Computed values

compound  space group  system  method  work function [eV]
(1 0 0) tetragonal LaCuIn3 surface  I4mm  6.8 Å slab  DFT-r2SCAN  3.9